Simulation summary

Compound  Symmetry  System  Method  DOS within ~0.2 eV of EF [states/eV per atom]
SrRuPF  P4/nmm  (100) surface, 8.0 Å film  vdW-DF3-opt1  0.352